monoclinic Ni3CoLa4Ca2 in Cm, monoclinic by MACE-MPA-0 (machine-learned potential) => energy of formation -0.22 eV/atom
cubic AlNaCs2F6, (001) biaxial strain, ε = +1% by PET-OMat-S (machine-learned potential) => energy relative to the unstrained cell 0.308 meV/atom, mean in-plane stress, positive in tension 0.294 GPa
FePt2Ni in P4/mmm, -2.25% uniaxial strain along [001] by GGA-PBEsol => lowest optical phonon at the zone centre (negative if imaginary) 110.6 cm⁻¹
TaNb2W3C3 in P3m1 by WC => density of states within about 0.2 eV of the Fermi level 0.357 states/eV per atom
Sc3Li2Zn in P4/mmm by vdW-DF-cx => density of states within about 0.2 eV of the Fermi level 1.249 states/eV per atom
monoclinic SbNS2F6 in C2/m, monoclinic, under 3 GPa by PBEsol+D3(BJ) (remark: without LO-TO splitting) => top optical phonon 1542 cm-1
hexagonal MoCdN2 in P6_3mc, hexagonal by GGA-PBEsol => density 8.361 g/cm³, mean distance to the nearest neighbour 2.093 Å, lattice constant a 2.944 Å, lattice constant c 12.51 Å, mean distance from the Cd site to its 4 nearest neighbours 2.338 Å
La3FeBi in R3m, -2% biaxial strain in the (0001) plane by HSE => density of states within about 0.2 eV of the Fermi level 0.692 states/eV per atom, energy relative to the unstrained cell 8.441 meV/atom, mean in-plane stress, positive in tension -2.402 GPa
TlHfS2Cl in P21/m, +3% uniaxial strain along [010], other dimensions held by r²SCAN => mean distance to the nearest neighbour 2.635 Å, shortest distance from S to its first shell of neighbours 2.522 Å, longest distance from S to its first shell of neighbours 2.630 Å
tetragonal Ga2YLa in P4/mmm, tetragonal by GGA-PBEsol => lowest optical phonon at the zone centre (negative if imaginary) 83.32 cm⁻¹, resistivity from phonons at 300 K (in the basal plane) 31.32 μΩ cm, resistivity from phonons at 300 K (along c) 53.47 μΩ cm, electron-phonon coupling constant λ 0.380, electrons' mean free path at 300 K 6.684 nm
tetragonal SnZn3Te4 in I-42m, tetragonal by B1WC => computed band gap 0.85 eV
monoclinic Sc3InY2O6 in C2/m, monoclinic by GGA-PBEsol => density of states within about 0.4 eV of the Fermi level 0.348 states/eV per atom, shear modulus (Hill average) 48.68 GPa, Young's modulus (Hill average) 128.9 GPa, highest zone-centre vibration of the computed cell 623.0 cm⁻¹, energy of mixing from YScO2 and InScO2 in the R-3m structure 26.14 meV/atom, Poisson's ratio (Hill average) 0.324
trigonal InZn3LaSr in P3m1, trigonal by GGA-PBEsol => volume 24.7 Å³/atom
cubic Kr in Pm-3n, cubic, under 3 GPa by HSE06+D3 => computed smallest direct gap 8.461 eV; vs expt.: Kr (solid, Fm-3m) at ambient pressure: band gap = 11.6 eV (single crystal)
monoclinic Y2C3N6 in C2/m, monoclinic by r²SCAN (remark: without LO-TO splitting) => top optical phonon 2138 cm-1
tetragonal Mg4CaGe3 in P4/mmm, tetragonal by r²SCAN => elastic constant C33 118.7 GPa, elastic constant C44 30.66 GPa, Poisson's ratio (Hill average) 0.236, longitudinal speed of sound in a polycrystal 5.522 km/s, transverse speed of sound in a polycrystal 3.245 km/s, elastic Debye temperature 383.2 K